Computed values

We ran DD-PBE0 on HSE06 geometries on a C dopant on an O site paired with a F dopant on an O site in monoclinic ZrO2 (charge 0, spin 1/2, on the O site with 4 Zr at a mean 2.21 Å and the O site with 3 Zr at a mean 2.09 Å, about C1 symmetry, nucleus: Zr with 5 O at 2.03 to 2.30 Å, 1 C at 2.20 Å and 1 F at 2.35 Å, 2.2 Å from the atom with the most spin) (remark: this charge is never the stable one) and found that its ∫(ρ↑ − ρ↓) dV over the atom's Voronoi cell is 0.034 electrons.
We ran r2SCAN+rVV10 on an m-phase (P21/c) HfO2(001) capacitor with Ru(0001) top and bottom electrodes shorted together (8 cation planes thick, clamped to the polar phase's lattice, twofold axis a along the polar phase's long axis, hcp Ru strained to fit the film, abrupt single-domain model, planes counted from an interface, mean of both sides) (remark: not checked against measurements; the electrode is strained by up to 6.4%) and found that its cation ⟨q_Bader⟩ in cation layer 1 is 2.48 e, its cation ⟨q_Bader⟩ in cation layer 2 is 2.64 e, its cation ⟨q_Bader⟩ in cation layer 3 is 2.64 e and its cation ⟨q_Bader⟩ in cation layer 4 is 2.64 e.
We ran r2SCAN on HSE06 geometries on Re on Si's site in β-Si3N4 [P63/m] (charge +2, spin 1/2, about Cs symmetry, nucleus: Si with 4 N at 1.70 to 1.78 Å, 3.03 Å from the atom with the most spin, mean of 2 alike) and found that its ∫(ρ↑ − ρ↓) dV over the atom's Voronoi cell is 0.011 electrons.
We ran r2SCAN on HSE06 geometries on Cr on Ti's site in rutile TiO2 [P42/mnm] (charge +1, spin 1/2, about C1 symmetry, nucleus: O with 1 Cr at 1.62 Å and 2 Ti at 2.22 Å, 1.62 Å from the atom with the most spin) and found that its oxygen-17 quadrupole coupling constant (QCC) is -1.12 MHz and its ∫(ρ↑ − ρ↓) dV over the atom's Voronoi cell is -0.106 electrons.
We ran HSE06 on r2SCAN geometries on an O atom (bonded to 3 In; 3.19 Å from the defect) at interstitial H (charge -1; as H on metal; nearest metals Zn at 1.7 Å, In at 2.0 Å, Ga at 3.0 Å, In at 3.3 Å and Zn at 3.4 Å) in amorphous 3:2:1 indium-gallium-zinc oxide (remark: such values missed their lab check; a learned potential made the glass; usually not the lowest form at this charge; includes a lasting rearrangement of the glass) and found that its NQCC C_Q for ¹⁷O is 6.06 MHz.
We ran HSE06 on r2SCAN+rVV10 geometries on polar Pca2₁ Hf0.5Zr0.5O2 with cation-site Al and anion-site F fractions of 6.25% and 3.12% respectively (stress-free, one quasi-random Hf15Zr15Al2O62F2 cell, uniform polarization reversal through the tetragonal structure) (remark: not checked against measurements; the tetragonal structure is distorted) and found that its energy barrier for polarization reversal is 56.3 meV per formula unit.
We ran HSE06 on r2SCAN geometries on an O atom (bonded to 2 In and 1 Ga; 3.18 Å from the defect) at an O vacancy (charge 0; the missing O was bonded to 4 In; nearest metals In at 1.7 Å, In at 2.3 Å, In at 2.6 Å, In at 2.7 Å and Ga at 2.9 Å) in amorphous InGaO_x (In/Ga = 3/1) (remark: such values missed their lab check; a learned potential made the glass; it may ionize in a larger cell) and found that its NQCC C_Q for ¹⁷O is 4.07 MHz.
We ran HSE06 ΔSCF on a Si atom (bonded to 2 O at 1.59 to 1.60 Å and 2 N at 1.65 to 1.83 Å; 2.8 Å from the defect's centre; 3.9 Å into the amorphous Si2N2O from the interface) at an O vacancy (charge +2; 2.8 Å into the amorphous Si2N2O from the interface) in a stack of Si2N2O/Si(001) interface (remark: atoms' shifts narrowly missed their lab check; one small model of the interface; the frozen core made Si's shifts 12% too large in test molecules) and found that its Si 2p core-level shift (CLS) referenced to the same atom in the defect-free cell is 1.04 eV.